Computed values

We ran r2SCAN+rVV10 on the point defect Bi_{Te} (site 2 of 2) in RbTe (P-62m) (1 in every 18 substituted) and found that its computed width of the largest electronic gap close to E_F is 0.474 eV and its computed electronic gap between occupied and empty levels is 0.474 eV.